DFT results

r2SCAN+rVV10 run on TaIrTe4 [Cm] finished: number of electrons in occupied 5p states per Te atom = 4.1, EF-referenced center of mass of the occupied Te 5p partial DOS = -3.52 eV